Simulation summary

When rhombohedral Mg₂Be₂TeSe₃ (R3m) is calculated with DFT (PBEsol), the density is 3.935 g/cm³, the mean nearest-neighbor separation is 2.373 Å, the unit cell dimension a is 3.956 Å, the cell length c is 40.28 Å and the average distance from the Be site to its 4 nearest neighbors is 2.355 Å.
We ran rev-vdW-DF2 on trigonal ScBN₂ (P-3m1) and found that its density is 3.514 g/cm³, its mean nearest-neighbor separation is 1.839 Å, its unit cell dimension a is 2.931 Å, its cell length c is 10.64 Å and its average distance from the Sc site to its 3 nearest neighbors is 1.922 Å.
We ran DFT (r2SCAN) on trigonal InAl₂As₂P (P3m1) and found that its density is 4.065 g/cm³, its mean nearest-neighbor separation is 2.439 Å, its unit cell dimension a is 4.069 Å, its cell length c is 9.959 Å and its average distance from the P site to its 4 nearest neighbors is 2.481 Å.
When orthorhombic cobalt zirconium silicide CoZrSi₂ (Pmn2₁) is calculated with DFT (PBE), the density is 5.989 g/cm³, the mean nearest-neighbor separation is 2.439 Å, the unit cell dimension a is 3.830 Å, the unit-cell parameter b is 5.762 Å, the cell length c is 5.185 Å and the average distance from the Zr site to its 13 nearest neighbors is 2.962 Å.